DFT results

r2SCAN+rVV10 predicts that the reaction O-H* + Mo(NtBu)2(NMe2)2 → O-Mo(NtBu)2(NMe2)* + HNMe2 (Mo(NtBu)2(NMe2)2 = bis(tert-butylimido)bis(dimethylamido)molybdenum) at a full inhibitor layer of aniline (bound by aniline + OH* → C6H6N* + H2O; 4.5 per nm²), less one molecule per cell, on amorphous Al2O3 with 7.2 OH/nm² (supercell area of 1.11 nm²) (remark: not checked against measurements; crowded by its periodic images; from a constrained structure, not a true saddle; one patch of a glass that a learned potential made; the slab has a lower form) has an activation barrier (from the adsorbed state) of 6.28 eV.
RPBE//r2SCAN+rVV10 gives the reaction SiH2Cl* → SiHCl* + H* (decomposition of an adsorbed fragment; the group's H moves to a surface Si atom that is three or more bonds from its site, and its Si atom bonds to a surface Si atom that is two bonds from its site) at the two atoms of one dimer (Si-SiH2Cl and Si-Cl) on otherwise clean silicon (001) surface with 2×1 periodicity and a single phosphorus atom immediately below the reaction site (surface supercell of 2.36 nm²) (remark: r2SCAN+rVV10 missed its lab check on barriers; a bare dimer is flat rather than buckled in some state; a spin crossing wasn't calculated; its electronic state is in doubt) an activation barrier of 0.98 eV and a reverse barrier of 1.06 eV.
HSE06-D3(BJ)//r2SCAN+rVV10 predicts that the etch step (*O)2ZrF2 + HCl(g) → (*O)ZrClF2···*OH (HCl adding across the Zr-O back bond; once the site has reacted with 1 HF; Zr in place of the reacting Si atom; the site also has a dative bond to *OH) on low-cristobalite SiO2(101) carrying 4.9 single silanol (≡Si–OH) sites per nm² (in-plane cell area of 1.63 nm²) (remark: r2SCAN+rVV10 missed its lab check on barriers) has an activation barrier (from the adsorbed state) of 0.20 eV, a transition-state energy (relative to the separated reactants) of -0.18 eV, a reverse barrier of 0.35 eV and an overall barrier (largest rise from any state to a later one) of 0.20 eV.
r2SCAN+rVV10 gives the etch step (*N)2(*NH)SiCl + HF(g) + NH3(g) → (*N)2(*NH)SiF + HCl(g) + NH3(g) (HF replacing Cl, with NH3 as the proton's relay) on β-Si3N4(0001) with 6.0 × 10¹⁴ Cl/cm² and 6.0 × 10¹⁴ NH/cm² (in-plane cell area of 1.50 nm²) (remark: this method missed its lab check on barriers; a higher saddle may lie on the way; the saddle covers only a later part of the step) an activation barrier (from the adsorbed state) of 0.94 eV, a transition-state energy (relative to the separated reactants) of -0.11 eV and an overall barrier (largest rise from any state to a later one, desorption included) of 1.02 eV.
HSE06-D3(BJ)//r2SCAN+rVV10 gives the reaction SnCl4(g) + H* → SnCl3* + HCl(g) (exchange with a surface group; the two bonds swap partners) at a surface Ge atom on H-covered Ge(110) (surface supercell of 1.36 nm²) (remark: not checked against measurements) an activation barrier (from the adsorbed state) of 1.54 eV, a transition-state energy (relative to the separated reactants) of 1.05 eV, a reverse barrier (from the adsorbed products) of 1.91 eV and an overall barrier (largest rise from any state to a later one, desorption included) of 1.54 eV.
r2SCAN+rVV10 gives the etch step H2O2(g) → H2O (near the surface, with no covalent bond to it) + O (on its neighbour Ge and the site's own Si), with the surface's Ge-Si parted (the first reaction of H2O2 near the Si-Ge dimer bond of (*Ge)2(*GeH)SiH) on Si0.5Ge0.5(100) (2×1) reconstruction with one H on each atom of the dimers (initial Si site coordination: 1 H at 1.49 Å + 3 Ge at 2.38/2.39/2.44 Å, A_cell = 1.22 nm²) (remark: this method missed its lab check on barriers; another bond may react more easily; one random arrangement of the alloy) an activation barrier (from the adsorbed state) of 0.66 eV, a transition-state energy (relative to the separated reactants) of 0.39 eV, a reverse barrier of 4.64 eV and an overall barrier (largest rise from any state to a later one) of 0.66 eV.
rev-vdW-DF2//r2SCAN+rVV10 gives the etch step (*Si)2(*SiCl)SiCl + HCl(g) → (*Si)2SiCl2 + *SiHCl (HCl breaking the Si-Si dimer bond) on Si(100)-(2×1) surface with every surface dimer terminated by one Cl per atom (cell area 1.18 nm²) (remark: r2SCAN+rVV10 missed its lab check on barriers; a lower path may exist) an activation barrier (from the adsorbed state) of 1.58 eV, a transition-state energy (relative to the separated reactants) of 1.44 eV, a reverse barrier of 1.48 eV and an overall barrier (largest rise from any state to a later one) of 1.58 eV.
HSE06-D3(BJ)//r2SCAN+rVV10 gives the reaction C5H13O3Si* + H2 → C5H14O3Si + H* at a full inhibitor layer of trimethoxy(propyl)silane (bound by Si(nPr)(OMe)3 + H* → SiC5H13O2* + CH4O; 1.6 per nm²) on amorphous Ta2O5 with 4.7 OH/nm² (supercell area of 1.27 nm²) (remark: r2SCAN+rVV10 missed its lab check on layers' densities and losses; one patch of a glass that a learned potential made; the slab has a lower form) an activation barrier (from the adsorbed state) of 1.87 eV, a transition-state energy (relative to the separated reactants) of 1.77 eV, a reaction energy (from the separated reactants to the adsorbed products) of 1.63 eV, a reaction energy (from the separated reactants to the separated products) of 3.12 eV and a desorption energy of the gaseous product of 1.49 eV.
PBE0-D3(BJ) on r2SCAN+rVV10 geometries predicts that the reaction Hf-O + H2 → Hf-H + H-O of one molecule with one Hf-O bond in non-crystalline HfO2 (reaction at one typical 2 Å bond, where the attacked Hf has 5 O ligands and the departing O binds 4 Hf at 102°, 108° and 123° to that bond) (remark: barely checked against measurements; a learned potential made the glass; other bonds change too; probably about 0.2 eV too low, to judge by coupled cluster on molecules; the search is unsure in glasses with a metal; includes the molecule's move from another atom, where it may react more easily; the attacked bond doesn't fully break; a higher saddle may lie on the way) has an activation barrier (from the molecule's lowest state beside the bond) of 0.64 eV.
rev-vdW-DF2//r2SCAN+rVV10 gives the reaction As (adatom) + Si (top layer) → As (top layer) + Si (adatom) (an adatom's exchange into the top layer) on clean Si(001)-(2×1) under +1.5% biaxial strain (surface supercell of 2.44 nm²) (remark: not checked against measurements; a bare dimer is flat rather than buckled in some state; a structure isn't fully relaxed; its electronic state is in doubt; on this stretched face a flat dimer may be lower; the path was followed in a higher electronic state) an activation barrier of 1.25 eV and a reverse barrier (from an intermediate) of 1.34 eV.
rev-vdW-DF2//r2SCAN+rVV10 gives the reaction Cl* + H* → HCl(g) (recombinative desorption) at neighbouring atoms of two dimers in one row (Si-Cl and Si-H) on otherwise clean Si(001)-2×1, with one Sn atom as the first atom's partner in its dimer (2.36 nm² cell) (remark: r2SCAN+rVV10 missed its lab check on barriers; no saddle was found) an activation barrier of 2.49 eV.
r2SCAN+rVV10 predicts that the etch step CCl4(g) → CCl3 (on 3 W) + Cl (on 3 W) (CCl4 breaking its C-Cl bond) on bare WC(0001), ending in W (cell area 0.88 nm²) (remark: not checked against measurements; no saddle was found; the barrier from the intact adsorbed state is unknown) has an activation barrier (from the start of the path) of 0.00 eV.
r2SCAN+rVV10 predicts that the etch step *MoCl2 + *Cl → MoCl3(g) (the Mo is an adatom, and takes Cl from the terrace) on Mo(110) + 5.4 Cl nm⁻² (terrace) (cell area 1.12 nm²) (remark: not checked against measurements; a structure isn't fully relaxed) has an activation barrier of 0.90 eV and a reverse barrier (from the adsorbed products) of 0.13 eV.